Calculated properties

With HSE06, we obtain for Ni5SbGe2S8 in I-4m2, no. 119 (far pair) a N(E) within ~0.4 eV of EF of 0.509 states/eV per atom.